Computed values

## Ta$_2$Nb$_2$Mn(101) surface (I4/mmm), d$_{slab}$ = 12.4 Å
r²SCAN results
density of states within about 0.2 eV of the Fermi level: 0.860 states/eV per atom

## SrCu$_3$Ge$_2$(100) surface (C2/m), d$_{slab}$ = 7.1 Å
r2SCAN+D3(BJ)+SOC results
remark: doubtful
density of states within about 0.2 eV of the Fermi level: 0.450 states/eV per atom

## Mg$_2$CuNiGe$_2$, (010)-oriented film, ~12 Å thick ({001} of the parent tetragonal lattice), outermost Mg replaced by In
mBEEF results
remark: doubtful
density of states within about 0.2 eV of the Fermi level: 0.546 states/eV per atom

## Ru4Ir (R-3m), (10-11) surface, 9.2 Å film
DFT-LDA results
density of states within about 0.2 eV of the Fermi level: 1.305 states/eV per atom

## MgYPd$_2$ (P4/mmm)
GGA-PBEsol results
density of states within about 0.2 eV of the Fermi level: 0.399 states/eV per atom
mean Fermi velocity: 6.613 10⁵ m/s
shear modulus (Hill average): 33.30 GPa
Young's modulus (Hill average): 89.92 GPa
elastic constant C11: 122.7 GPa
elastic constant C12: 85.24 GPa

## PdAu$_2$Zn$_6$(100) surface (C2/m), d$_{slab}$ = 8.3 Å
GGA-PBEsol results
remark: doubtful
density of states within about 0.2 eV of the Fermi level: 0.371 states/eV per atom

## Sr$_2$Mg$_6$Zn$_3$(10$\bar{1}$0) surface (P$\bar{6}$2m), d$_{slab}$ = 7.4 Å
HSE12s results
density of states within about 0.2 eV of the Fermi level: 0.737 states/eV per atom

## LaPtGa$_3$ (I4mm)
BEEF-vdW results
density of states within about 0.2 eV of the Fermi level: 0.468 states/eV per atom

## Ta$_5$Mo$_3$ (C2/m)
HISS results
density of states within about 0.2 eV of the Fermi level: 0.637 states/eV per atom

## PtSi2 (Pnnm), (001) surface, 12.5 Å film
HSE results
density of states within about 0.2 eV of the Fermi level: 0.402 states/eV per atom

## HfTi$_2$Si$_2$(100) surface (P4/mbm), d$_{slab}$ = 6.9 Å
MGGAC results
density of states within about 0.2 eV of the Fermi level: 0.984 states/eV per atom

## Ti$_2$RuSi$_2$(100) surface (P4/mbm), d$_{slab}$ = 6.1 Å
GGA-PBEsol results
density of states within about 0.2 eV of the Fermi level: 0.700 states/eV per atom

## BaAu$_2$AgGa (I$\bar{4}$m2)
SCAN+rVV10 results
density of states within about 0.2 eV of the Fermi level: 0.387 states/eV per atom

## CaIrGaAl(11$\bar{2}$0) surface (R3m), d$_{slab}$ = 12.8 Å
r2SCAN+SOC results
density of states within about 0.2 eV of the Fermi level: 0.431 states/eV per atom

## RhZn$_2$Ga(0001) surface (P6$_3$/mmc), d$_{slab}$ = 11.9 Å
r²SCAN results
density of states within about 0.2 eV of the Fermi level: 0.473 states/eV per atom

## Ag$_4$Zn$_3$(100) surface (I4/mmm), d$_{slab}$ = 7.6 Å
HSE results
density of states within about 0.2 eV of the Fermi level: 0.288 states/eV per atom

## BaCd2 (Imma), (110) surface, 4.4 Å film
GGA-PBEsol results
remark: doubtful
density of states within about 0.2 eV of the Fermi level: 0.504 states/eV per atom

## SrCa$_3$Zn$_2$(110) surface (P4/mmm), d$_{slab}$ = 10.5 Å
HSE results
remark: doubtful
density of states within about 0.2 eV of the Fermi level: 0.782 states/eV per atom

## Fe$_4$ZnGa(100) surface (C2/m), d$_{slab}$ = 3.5 Å
HISS results
density of states within about 0.2 eV of the Fermi level: 0.353 states/eV per atom
spin polarisation near the Fermi level: 8.61 %
largest spin moment on one atom: 3.052 μB

## Y$_3$PtIn$_3$Sn$_2$(10$\bar{1}$0) surface (P$\bar{6}$2m), d$_{slab}$ = 6.5 Å
HSE results
density of states within about 0.2 eV of the Fermi level: 0.335 states/eV per atom

## Ni5SnSe2 (I4/mmm), sheet, 1 layer
TM results
density of states within about 0.2 eV of the Fermi level: 0.612 states/eV per atom

## Zr2TiGa2 (P4/mbm), (100) surface, 10.5 Å film
HSE results
density of states within about 0.2 eV of the Fermi level: 0.431 states/eV per atom
spin polarisation near the Fermi level: 11.28 %
largest spin moment on one atom: 1.337 μB

## CoPdCuSn (P3m1)
r²SCAN results
density of states within about 0.2 eV of the Fermi level: 0.627 states/eV per atom
mean Fermi velocity: 1.843 10⁵ m/s

## Ti$_5$WGe$_2$Si$_2$(010) surface (Cmmm), d$_{slab}$ = 8.7 Å
optB88-vdW results
density of states within about 0.2 eV of the Fermi level: 0.859 states/eV per atom